r2SCAN predicts that a silver tetrathiophosphate(110) slab (Pmn21) (terminated by Ag over AgS2) has a vertical relaxation of surface silver (negative towards the centre of the slab) of -0.72 angstrom. r2SCAN predicts that the Sb_Si–Sn_Si complex in diamond cubic elemental silicon has a ΔE relative to the closest pair (lowest found, q = +1, d = 3.85 Å) of 0.05 eV, a ΔE relative to the closest pair (lowest found, q = +1, d = 4.52 Å) of 0.01 eV and a ΔE relative to the closest pair (lowest found, q = +1, d = 5.45 Å) of 0.02 eV.